Crystal, Symmetry, Theory, Result
Zr2Hf5N2, C2/m, DFT-r2SCAN, worst-axis ρ0λ 23.7 ×10⁻¹⁶ Ω m²
Ir2RhNiCo4, P4/mmm, DFT-r2SCAN, worst-axis ρ0λ 9.39 ×10⁻¹⁶ Ω m²; spin polarization of the current 25 %
ZrP2 (zirconium diphosphide), P4/nmm, DFT-r2SCAN, worst-axis ρ0λ 64.9 ×10⁻¹⁶ Ω m²
Sn2Sc6Ge, P-62m, DFT-r2SCAN, worst-axis ρ0λ 115 ×10⁻¹⁶ Ω m²; spin polarization of the current 84 %
Ca4MgPd5, P4/mmm, DFT-r2SCAN, worst-axis ρ0λ 20.7 ×10⁻¹⁶ Ω m²
MgSc3N, C2/m, DFT-r2SCAN, worst-axis ρ0λ 73.1 ×10⁻¹⁶ Ω m²
Ba3Pt2InO9, P63/mmc, DFT-r2SCAN, worst-axis ρ0λ 92.5 ×10⁻¹⁶ Ω m²; spin polarization of the current -56 %
HgNa3F6, R3, DFT-r2SCAN, worst-axis ρ0λ 117 ×10⁻¹⁶ Ω m²; spin polarization of the current -100 %